PdAg4Sn, (100)-oriented slab, ca. 9 Å thick, in the ordered crystal's own setting, outermost Ag sites occupied by Ni; TM; density of states N(E) averaged over approximately EF ± 0.2 eV: 0.636 states/eV per atom
trigonal Hf3Zr3PdSb2 (P31m), Pd(Sb)[0], calculated in a cell of 27 atoms; hybrid DFT (HSE06); density of states N(E) averaged over approximately EF ± 0.4 eV: 0.642 states/eV per atom
tetragonal Cu8As (I4/mmm); DFT-PBEsol; ΔHf: 0.0 eV atom⁻¹
CoPt5 (P-62m), (10-10) surface, 4.1 Å film; DFT (r2SCAN); maximum local spin moment: 2.347 Bohr magnetons
tetragonal MgCdZn2O4 (I-4m2); MACE-MPA-0 (machine-learned potential); lowest Γ-point phonon frequency excluding acoustic modes (imaginary reported as negative): 99.34 1/cm
monoclinic Cs2Cd2SPo2 (C2/m), Cd(Po)[0], 28-atom simulation cell, with respect to the elemental phases; SCAN+rVV10 (remark: doubtful: it includes the strain energy of another functional's geometry); energy of formation: 2.3 eV
HfTi2MoN4 (P-3m1), neutral Hf-on-Ti antisite, 32-atom cell; rev-vdW-DF2; density of states N(E) averaged over approximately EF ± 0.4 eV: 0.469 states/eV per atom
trigonal SnPt2Se6 (P-31m), atomically thin sheet, thickness 1 layer; mBEEF; theoretical bandgap: 1.9 eV
rhombohedral SrIn2P2 (R-3m), Sn(P), site fraction 1/14; hybrid DFT (HSE06) (remark: doubtful: it includes the strain energy of another functional's geometry); ΔE_sub: 1.9 eV
Rh7Sn (Fm-3m), Sb substituting for Sn, 1 in 4; HSE12s; density of states N(E) averaged over approximately EF ± 0.4 eV: 0.727 states/eV per atom
Mo3P (C2); hybrid DFT (HSE06); density of states N(E) averaged over approximately EF ± 0.4 eV: 0.552 states/eV per atom
trigonal LiSrCrF6 (P312), Sr(i)[0], 27-atom simulation cell, with respect to the elemental phases; DFT (r2SCAN); energy of formation: -0.8 eV